Computed values

Formula; Case; Functional; Remark; Result
amorphous SiO2 with 4.1 OH per nm²; "reaction O-H* + Ru(tmm)(CO)3 → O-Ru(CO)3(tmm·H)* (Ru(tmm)(CO)3 = tricarbonyl(trimethylenemethane)ruthenium) at a full inhibitor layer of trimethoxy(propyl)silane (bound by Si(nPr)(OMe)3 + H* → SiC5H13O2* + CH4O; 2.8 per nm²), less one molecule per cell,, 1.45 nm² cell"; rev-vdW-DF2//r2SCAN+rVV10; "not checked against measurements; an unconfirmed saddle; one patch of a glass that a learned potential made; the slab has a lower form"; "transition-state energy relative to the separated reactants 0.83 eV; energy barrier with respect to the adsorbed state 1.60 eV; change in transition-state energy on inhibition, inhibited minus uninhibited, most favourable site on each surface 0.59 eV"
clean Ru(0001) surface; "reaction [C5H5N]* + Ru(tmm)(CO)3 → [C5H5N]Ru(tmm)(CO)2* + CO (Ru(tmm)(CO)3 = tricarbonyl(trimethylenemethane)ruthenium) at a full inhibitor layer of pyridine (bound by pyridine → pyridine*; 2.5 per nm²), slab cell with a surface area of 1.57 nm²"; r2SCAN+rVV10; "not checked against measurements; an unconfirmed saddle"; "transition-state energy relative to the separated reactants 1.04 eV; energy barrier with respect to the adsorbed state 1.72 eV"
amorphous Si3N4 with 4.3 NH2 and 4.3 NH per nm²; "reaction [C7H5O2]* + HfCl4 → Cl* + [C7H5O2]HfCl3 at a full inhibitor layer of benzoic acid (bound by PhCOOH + NH2* → C7H5O2* + NH3; 4.3 per nm²), 1.16 nm² cell"; HSE06-D3(BJ)//r2SCAN+rVV10; "not checked against measurements; a higher saddle may lie on the way; its edge-sharing tetrahedra may be unusually reactive; one patch of a glass that a learned potential made; the slab has a lower form"; "transition-state energy relative to the separated reactants 2.25 eV; energy barrier with respect to the adsorbed state 2.76 eV"
clean W(110) surface; "reaction Hf(NMe2)4 → C8H23HfN4* + H* (by C-H scission; Hf(NMe2)4 = tetrakis(dimethylamido)hafnium) at a full inhibitor layer of butanal (bound by butanal → C4H7O* + ½ H2; 4.0 per nm²), slab cell with a surface area of 1.48 nm²"; optB88-vdW//r2SCAN+rVV10; "not checked against measurements; an unconfirmed saddle"; "transition-state energy relative to the separated reactants 0.55 eV; energy barrier with respect to the adsorbed state 1.46 eV; change in transition-state energy on inhibition, inhibited minus uninhibited, most favourable site on each surface 3.48 eV"
amorphous Al2O3 film surface with an areal OH density of 7.2/nm²; reaction O-H* + AlMe2(OiPr) → O-AlMe(OiPr)* + CH4 (AlMe2(OiPr) = isopropoxodimethylaluminium), slab cell with a surface area of 1.11 nm²; HSE06-D3(BJ)//r2SCAN+rVV10; "r2SCAN+rVV10 missed its lab check on barriers; one patch of a glass that a learned potential made; the slab has a lower form"; transition-state energy relative to the separated reactants -1.89 eV